Calculated properties

PBE predicts that Pb3Cd3Sb2WO14 (P321, No. 150) has a CBM effective mass of 1.36 mₑ.

GFN1-xTB (tight binding) gives Al2PAs (R-3m) (+2% biaxial strain in the (0001) plane, other dimensions held) a strain-induced change in total energy of 8.275 meV atom⁻¹ and an average in-plane stress (tensile positive) of 3.658 GPa.

PET-OMat-S (machine-learned potential) gives HFeSe2 (Pnnm, No. 58) (under biaxial strain of -2% in the (001) plane) a V/N of 14 Å³ per atom.

MACE-MPA-0 (machine-learned potential) predicts that TiCrCo4 (F-43m, No. 216) (-2.25% biaxial strain in (001), no Poisson relaxation) has a strain-induced change in total energy of 16.64 meV atom⁻¹ and an average in-plane stress (tensile positive) of -10.23 GPa.

GFN1-xTB (tight binding) predicts that WNb2SnS8 (C2/m, No. 12) (remark: without LO-TO splitting) has a highest-frequency Γ mode without LO–TO splitting of 376 cm-1.

PBE predicts that alpha-Li3N has a computed energy band gap of 1.1 eV. Measurements on it find a band gap of 2.2 eV (300 K).

PBE gives FeZnO2 (C2/m, No. 12) (lattice fixed to that of FeNiO2) a highest spin moment of any atom of 3.255 μB.

LDA predicts that TiS2 (P-3m1, No. 164) (under biaxial strain of +0.5% in the (0001) plane) has a lowest Γ-point phonon frequency excluding acoustic modes (imaginary reported as negative) of 168.7 cm-1.

LDA gives NaLiO (P6_3/mmc, No. 194) a CBM effective mass of 0.42 mₑ.

LDA gives Hf2ZrC2N (P3m1, No. 156) (under biaxial strain of -1.2% in the (0001) plane) a density of states within about 0.2 eV of the Fermi energy of 0.171 states/eV per atom.

PBEsol predicts that NbAs (P6_3/mmc, No. 194) has an elastic constant C13 of 146.4 GPa, an elastic constant C33 of 351.0 GPa, an elastic constant C44 of 200.2 GPa, a Poisson's ratio νH in the Hill approximation of 0.259, a longitudinal acoustic velocity (polycrystalline average) of 6.125 km s⁻¹ and a polycrystalline transverse sound velocity of 3.495 km s⁻¹.

PBEsol gives a sheet of SnZnS2 (on the lattice of SnZnSe2) (remark: doubtful) an electron affinity (EA) of 4.9 eV.